[r2SCAN] rhombohedral DyGa3 (R-3m): density = 8.17 g/cm³, energy above competing phases = 10 meV/atom, states at Fermi level = 0.27 per eV per atom
[r2SCAN+rVV10] alpha-Al4SiC4: formation energy = -0.2 eV per atom
[r2SCAN+rVV10] monoclinic ordered NdTe0.2Se0.8 (C2/m): volume = 27 Å³ per atom
[r2SCAN] Nb2ReB2 (P4/mbm): formation energy = -0.7 eV per atom